An O atom (bonded to 3 In and 1 Zn at 1.98 to 2.23 Å) in amorphous InGaZnO_x (In/Ga/Zn molar ratio 3/1/2) (pristine structure from quench run 3) was studied in LAK on r2SCAN geometries (remark: such values missed their lab check; a learned potential made the glass), where its ¹⁷O quadrupole coupling constant (C_Q) equals -1.96 MHz. Within RPBE//rev-vdW-DF2, the reaction MoO2Cl2(g) + 5/3 Si3H8(g) → MoSi2(s) + SiCl2(g) + 2 SiO(g) + 20/3 H2(g) (remark: this method missed its lab check, putting depositions too far uphill) is found to have an electronic contribution to the reaction energy of 1.64 eV, a Gibbs free energy of reaction at 200 °C and 1 bar partial pressure of each gas of -2.45 eV, a Gibbs free energy of reaction at 300 °C and 1 bar partial pressure of each gas of -3.21 eV and a Gibbs free energy of reaction at 400 °C and 1 bar partial pressure of each gas of -3.99 eV. the gas-phase reaction TiCp2Me2 + H2 → TiCp2HMe + CH4 was studied in ωB97M(2)//PBE0-D3(BJ) (remark: not checked against measurements), where its ΔH(298 K) of reaction equals -46.4 kJ mol⁻¹. C2H6 adsorbed on CoSi(100) exposing both Co and Si atoms was studied in rev-vdW-DF2, where its d_max(C-H) within the adsorbate equals 1.13 Å and its intramolecular C–C bond length of the adsorbed species equals 1.52 Å. Within PBE0-D3(BJ) on r2SCAN+rVV10 geometries, the reaction Si-H + H2O → Si-OH + H2 of one molecule with one Si-H bond in amorphous SiC:H with a hydrogen content of 42 at.% (simulation cell Si40C44H60) (single site chosen for low TS energy, bond length: 1.49 Å, attacked Si coordination: H 1.49 Å, C 1.85 Å, C 1.93 Å, C 1.97 Å, leaving H coordination: 1 Si) (remark: barely checked against measurements; the glass is a bond-switching model; probably about 0.2 eV too low, to judge by coupled cluster on molecules) is found to have a ΔE‡ (relative to the separated gas molecule and glass) of 1.29 eV and an activation energy relative to the molecule's lowest-energy state next to the bond of 1.50 eV. the reaction MoO2Br2* + BH2* → MoO2Br* + BH2Br* on Mo(110) was studied in harmonic transition-state theory on optB88-vdW//rev-vdW-DF2 (remark: the same calculation in rev-vdW-DF2 missed its lab check on barriers), where its common logarithm of the rate constant of the forward reaction in s⁻¹ per site, at 200 °C and unit coverages equals 1.7, its common logarithm of the rate constant of the forward reaction in s⁻¹ per site, at 300 °C and unit coverages equals 3.7, its common logarithm of the rate constant of the forward reaction in s⁻¹ per site, at 400 °C and unit coverages equals 5.0 and its log10(k_rev/s⁻¹) at 300 °C, per site at unit coverages equals 11.1. Within r2SCAN ΔSCF on r2SCAN+rVV10 geometries, a surface Hf atom (bonded to 6 O, and to F of the adsorbate; 1.5 Å below the adsorbate-free surface's top heavy atom; one of 2 alike) beside reacted XeF2 (split into Xe (on Hf) and 2 × F (on Hf)) on hydroxylated (-111) face of monoclinic-phase HfO2 bearing 2.3 terminal and 2.3 bridging OH groups per square nanometer (surface coverage 0.76 nm⁻²) (remark: its lab check passed, but had no case like this; other products may be lower; less sure for a transition metal in a compound) is found to have a XPS chemical shift of Hf 4f7/2 from the substrate component of 0.03 eV, an initial-state term of ΔEB(Hf 4f7/2) relative to the substrate line of -0.25 eV and a Hf 4f7/2 final-state shift vs. the substrate line of 0.28 eV. Within harmonic transition-state theory on RPBE//rev-vdW-DF2, the reaction Al(C2H5)2(Cp)* → Al(C2H5)2* + (Cp)* on Al/Ni-terminated NiAl(110) (remark: no saddle was found on the path; the reactant is unbound in this method, so this means little) is found to have a log10 kf(200 °C) in s⁻¹ of 12.5, a log10 kf(300 °C) in s⁻¹ of 12.8 and a log10 kf(400 °C) in s⁻¹ of 12.9. The [001] step on the (110) surface of ruthenium aluminide in Pm-3m ((210) vicinal, 6.3 Å terraces, step height 1 layer, no reconstruction, 2nd-lowest-energy edge termination (PBEsol, midpoint μ), min. CN = 8 at Ru, Al deficit 0.5 atoms/period vs bulk + terraces, reported site: Ru with CN = 8 (r_cut = 3.09 Å)) was studied in DFT (PBEsol), where its displacement Δz from the ideal bulk site along the outward normal of the vicinal surface equals -0.21 Å, its average relative bond-length change Δd/d_bulk equals -2.1 % and its centroid of the occupied d-projected DOS with respect to EF equals -1.78 eV. gaseous GeHCl2 (name: dichlorogermyl radical) was studied in ωB97M-V without VV10//ωB97X-D3(BJ), where its molecular dipole moment equals 1.86 D. layered hexagonal (held flat) AlN with Ca on 25% of the cation sites and Ti on 25% of the cation sites (stress-free, one quasi-random Al24Ca12Ti12N48 cell) was studied in HSE06 on r2SCAN+rVV10 geometries (remark: not checked against measurements), where its energy relative to the wurtzite phase equals 145.2 meV per formula unit. Within r2SCAN+rVV10, Cu6 adsorbed on single-layer 1T-HfS2 (lowest-energy geometry found, no chemical reaction with the support) (remark: this method missed its lab check) is found to have an energy per atom to break the cluster up completely into isolated adatoms on the surface of -0.14 eV, an adatom detachment energy (one atom, final state an isolated adatom) of 0.19 eV, an E_form per atom (vs. bulk metal) of 1.36 eV, a mean adsorption energy per atom relative to free atoms (positive = exothermic) of 2.78 eV, an E_frag (4 + 2 atoms, fragments adsorbed) of 0.65 eV and an E_frag (3 + 3 atoms, fragments adsorbed) of 1.06 eV.